First-principles data

compound  system  functional  remark  ⁶⁷Zn quadrupolar coupling constant C_Q [MHz]
amorphous InGaZnO4  Zn atom (bonded to 4 O; 3.22 Å from the defect) at an O vacancy holding one H (charge -1; as H on metal; the missing O was bonded to 1 In, 1 Ga and 2 Zn; nearest metals Ga at 1.7 Å, Zn at 2.0 Å, Zn at 2.4 Å, In at 3.1 Å and Ga at 3.2 Å)  LAK on r2SCAN geometries  such values missed their lab check; a learned potential made the glass; it may ionize in a larger cell; metals trap two of the electrons, and in HSE06 such forms are almost never as stable as charge +1  21.8